Computed values

| formula | case | theory | remark | oxygen-17 quadrupolar coupling C_Q [MHz] |
|---|---|---|---|---|
| amorphous InGaZnO4 | O atom (bonded to 2 Ga and 1 Zn; 3.01 Å from the defect) at an O vacancy (charge 0; the missing O was bonded to 2 Ga and 1 Zn; nearest metals Ga at 1.6 Å, Ga at 1.6 Å, Zn at 2.0 Å, Zn at 3.8 Å and In at 3.8 Å) | HSE06 on r²SCAN geometries | such values missed their lab check; a learned potential made the glass | 4.23 |